Compound & Space group & Case & Method & Remark & Result \\
\hline
Sr-Ca-Zn-Ga compound SrCa$_2$Zn$_2$Ga$_2$ & R$\bar{3}$m & (11$\bar{2}$0) surface plane, 11.2 Å film & r2SCAN+SOC & doubtful: it includes the strain energy of another functional's geometry & surface energy 0.92 J/m² \\
Hf-Zr-Ta-Fe compound Hf$_2$ZrTaFe$_8$ & P3m1 & $\mathrm{Y_{Hf}}$ (next to 12 Fe, 3 Hf and 1 Ta), 25% Y & GGA-PBEsol & - & density of states within about 0.4 eV of the Fermi level 1.079 states/eV per atom; spin polarisation near the Fermi level -10.39 %; net spin moment of the cell 21.28 μB; largest spin moment on one atom 1.630 μB \\
calcium scandium rhodium phosphide (Ca$_2$ScRh$_7$P$_3$) & I$\bar{4}$m2 & $\mathrm{Ti_{Ca}}$, 1 in 4 & r²SCAN & - & substitution energy 0.87 eV \\
FeIr3Zn2 & Cmmm & (010) surface, 12.7 Å film & GGA-PBEsol & - & work function 5.17 eV \\
tantalum palladium sulfide (Ta$_2$PdS$_6$) & C2/m & $\mathrm{W_{Ta}}$, 1 in 6 & r2SCAN+D3(BJ) & - & substitution energy 1.97 eV \\
hafnium gold nitride (HfAuN) & - & (010) thin film, about 10 Å thick (on the ordered crystal's own axes), with Cu for the outermost Au & HSE & - & work function 3.28 eV \\
Ba-La compound BaLa$_3$ & P4/mmm & (110) surface plane, 5.2 Å film & GGA-PBEsol & - & work function 2.68 eV \\
SrCaU2O8 & P2/m & - & optPBE-vdW & - & calculated widest gap near the Fermi level 2.100 eV; calculated gap between filled and empty levels 2.100 eV \\
ordered In$_{0.8}$Al$_{0.2}$As & I$\bar{4}$ & - & evGW0@r2SCAN & - & calculated widest gap near the Fermi level 0.747 eV; calculated gap between filled and empty levels 0.747 eV \\
Sc2C & R-3m & - & HISS & doubtful & calculated smallest direct gap 0.595 eV \\
Cr3N & P6322 & (11-20) surface, 6.9 Å film & HSE12s & - & calculated band gap 0.00 eV \\
scandium aluminum oxide (Sc$_3$AlO) & Pm$\bar{3}$m & neutral $\mathrm{Al_{Sc}}$, 40-atom cell & vdW-DF2 & - & density of states within about 0.4 eV of the Fermi level 0.684 states/eV per atom \\
magnesium yttrium fluoride (MgY$_2$F$_8$) & C2/m & (001) surface plane, 12.9 Å film & vdW-DF-cx & - & electron affinity 1.03 eV \\
Au-Ag-In compound Au$_2$AgIn & I$\bar{4}$m2 & (100) surface plane, 4.1 Å film & r²SCAN & doubtful & density of states within about 0.2 eV of the Fermi level 0.235 states/eV per atom \\
HgCd$_4$STe$_4$ (11$\bar{2}$0) & R3m & 4.5 Å film & EV93 & - & ionization potential 5.05 eV \\
GeBi$_4$STe$_6$ & P$\bar{3}$m1 & $\mathrm{Sb_{Bi}}$ (next to 6 Te), 1 in 12 & PBEsol0 & - & calculated widest gap near the Fermi level 1.263 eV; calculated gap between filled and empty levels 1.263 eV \\